Computed values

Cu2 N1 S4(010) surface [No. 29] by r2SCAN+rVV10 (remark: perhaps lowered by a distortion) -> specific surface energy 0.1 J/m2
Ag8 N16 Nb1 P7 [No. 81] by DFT (r2SCAN) -> ion-clamped dielectric constant (r²SCAN) 6.02